Computed values

[r2SCAN] 4H-carborundum, substitutional niobium impurity at the carbon site (Nb_C), polytype 4H, site C(k), defect charge +2, unpaired electrons: 1, Nb off-site after relaxation: interatomic distance between Nb and the closest of the carbon atoms neighboring it or its unrelaxed position = 2.30 Å, Nb–C bond-stretching force constant (closest C atom among the neighbours of Nb and of its original site) = 8.6 eV/Å², d(Nb–Si) for the 2 closest Si neighboring Nb or its starting site = 2.34 Å, k_stretch(Nb–Si) for the 2 nearest Si neighbouring Nb or its starting site = 15.3 eV/Å², interatomic distance from Nb to its 3rd nearest Si among the neighbours of Nb and of its original site = 2.35 Å, stretching constant k(Nb–Si) for the 3rd nearest Si among atoms neighboring Nb or its starting site = 11.6 eV/Å²